* orthorhombic CePtGe2 [Immm]: r2SCAN meta-GGA ρ_calc 9.81 g/cm3, energy relative to competing phases -17 meV per atom, cohesive energy (E_coh) 5.31 eV per atom, density of states at the Fermi energy 0.52 per eV per atom
* Mn2B3 [Cmcm]: r2SCAN meta-GGA ρ_calc 5.79 g/cm3, energy relative to competing phases 36 meV per atom, cohesive energy (E_coh) 5.36 eV per atom, density of states at the Fermi energy 0.43 per eV per atom
* rhombohedral In7Te10 [R32]: r2SCAN+rVV10 ρ_calc 5.59 g/cm3, energy relative to competing phases -2 meV per atom, cohesive energy (E_coh) 2.99 eV per atom
* monoclinic Cu2B2SeS3 [C2]: r2SCAN meta-GGA ρ_calc 4.57 g/cm3, energy relative to competing phases 21 meV per atom, cohesive energy (E_coh) 4.32 eV per atom
* Bi2Si3O9 [P63/m]: r2SCAN meta-GGA ρ_calc 5.56 g/cm3, energy relative to competing phases 3 meV per atom, cohesive energy (E_coh) 5.60 eV per atom
* tetragonal ZrNbAg [P4/nmm]: r2SCAN meta-GGA ρ_calc 8.41 g/cm3, energy relative to competing phases 8 meV per atom, cohesive energy (E_coh) 5.07 eV per atom, density of states at the Fermi energy 0.83 per eV per atom
* Ti8BN7 [Fm-3m]: r2SCAN meta-GGA ρ_calc 5.27 g/cm3, cohesive energy (E_coh) 6.61 eV per atom, density of states at the Fermi energy 0.334 per eV per atom
* Cs4ZrTe4 [P-1]: r2SCAN+rVV10 ρ_calc 4.38 g/cm3, energy relative to competing phases -19 meV per atom, cohesive energy (E_coh) 3.41 eV per atom
* marcasite-type RuN2: r2SCAN meta-GGA ρ_calc 7.96 g/cm3, energy relative to competing phases 270 meV per atom, cohesive energy (E_coh) 5.03 eV per atom, density of states at the Fermi energy 0.34 per eV per atom
* tetragonal Ta5Ga3 [I4/mcm]: r2SCAN meta-GGA ρ_calc 13.90 g/cm3, energy relative to competing phases 18 meV per atom, cohesive energy (E_coh) 6.36 eV per atom, density of states at the Fermi energy 0.52 per eV per atom
* hexagonal NdNi6Ge4 [P-6m2]: DFT-LDA ρ_calc 9.03 g/cm3, energy relative to competing phases 11 meV per atom, density of states at the Fermi energy 0.64 per eV per atom
* Ga3SiCN3 [P3m1]: r2SCAN+rVV10 ρ_calc 5.50 g/cm3, energy relative to competing phases 65 meV per atom, cohesive energy (E_coh) 5.12 eV per atom
* tetragonal Li4OI2 [I4/mmm]: r2SCAN+rVV10 ρ_calc 3.86 g/cm3, energy relative to competing phases 22 meV per atom, cohesive energy (E_coh) 3.37 eV per atom
* LaP3O9 [C2221]: r2SCAN+rVV10 ρ_calc 3.49 g/cm3, energy relative to competing phases -4 meV per atom, cohesive energy (E_coh) 5.86 eV per atom [measured: LaP3O9 (amorphous): density = 3.26 g/cm³ (melt-quenched glass)]
* monoclinic HfZr2C2 [C2/m]: DFT (PBEsol) ρ_calc 8.49 g/cm3, energy relative to competing phases 3 meV per atom, density of states at the Fermi energy 0.38 per eV per atom
* NaCd4As3 [R-3m]: r2SCAN meta-GGA ρ_calc 5.90 g/cm3, energy relative to competing phases -9 meV per atom, cohesive energy (E_coh) 2.06 eV per atom, density of states at the Fermi energy 0.00 per eV per atom
* tetragonal Ba4In2Te2Se5 [P4/mbm]: r2SCAN+rVV10 ρ_calc 5.63 g/cm3, energy relative to competing phases -12 meV per atom, cohesive energy (E_coh) 4.23 eV per atom
* orthorhombic La4Mg3Ag10 [Cmce]: r2SCAN meta-GGA ρ_calc 7.35 g/cm3, energy relative to competing phases -4 meV per atom, cohesive energy (E_coh) 3.20 eV per atom, density of states at the Fermi energy 0.60 per eV per atom
* monoclinic LiGe2Te3 [C2/m]: r2SCAN+rVV10 ρ_calc 5.20 g/cm3, energy relative to competing phases 46 meV per atom, cohesive energy (E_coh) 3.16 eV per atom
* Hg8Bi [C2/m]: r2SCAN+rVV10 ρ_calc 12.74 g/cm3, cohesive energy (E_coh) 0.92 eV per atom, density of states at the Fermi energy 0.31 per eV per atom
* hexagonal Sc6NiTe2 [P-62m]: r2SCAN meta-GGA ρ_calc 4.97 g/cm3, cohesive energy (E_coh) 4.45 eV per atom, density of states at the Fermi energy 1.081 per eV per atom
* NiGe2 [Cmce]: revTPSS ρ_calc 7.76 g/cm3, density of states at the Fermi energy 0.38 per eV per atom
* tetragonal ZnGaAlSe4 [I-4]: r2SCAN meta-GGA ρ_calc 4.68 g/cm3, energy relative to competing phases 1 meV per atom
* trigonal Y3MgAl2 [P-3m1]: r2SCAN meta-GGA ρ_calc 3.90 g/cm3, energy relative to competing phases 9 meV per atom, cohesive energy (E_coh) 3.91 eV per atom, density of states at the Fermi energy 0.49 per eV per atom
* Zr4HO [I41md]: r2SCAN meta-GGA ρ_calc 6.45 g/cm3, energy relative to competing phases 26 meV per atom, cohesive energy (E_coh) 5.81 eV per atom, density of states at the Fermi energy 0.60 per eV per atom
* rhombohedral Bi2Se3 [R-3m], no spin: r2SCAN+D4 ρ_calc 7.41 g/cm3 [measured: Bi2Se3 (R-3m): density = 7.51 g/cm³ (298 K)]
* rhombohedral AgHg4Se5 [R3m]: r2SCAN meta-GGA ρ_calc 7.55 g/cm3, energy relative to competing phases 46 meV per atom, cohesive energy (E_coh) 1.92 eV per atom, density of states at the Fermi energy 0.33 per eV per atom
* cubic Cu8N [Fm-3m]: r2SCAN meta-GGA ρ_calc 8.62 g/cm3, cohesive energy (E_coh) 3.79 eV per atom, density of states at the Fermi energy 0.369 per eV per atom
* triclinic Zr15N16 [P-1]: r2SCAN+rVV10 ρ_calc 6.95 g/cm3, energy relative to competing phases 11 meV per atom, cohesive energy (E_coh) 7.36 eV per atom, density of states at the Fermi energy 0.29 per eV per atom
* orthorhombic PtGe2 [Pnnm]: DFT (PBEsol) ρ_calc 10.80 g/cm3, energy relative to competing phases -11 meV per atom, density of states at the Fermi energy 0.34 per eV per atom
* tetragonal Nd2SnTe [I4_1/amd]: r2SCAN meta-GGA ρ_calc 6.78 g/cm3, energy relative to competing phases -4 meV per atom, density of states at the Fermi energy 0.18 per eV per atom
* monoclinic Gd2SCl4 [C2/c]: r2SCAN meta-GGA ρ_calc 4.85 g/cm3, energy relative to competing phases 2 meV per atom, cohesive energy (E_coh) 4.86 eV per atom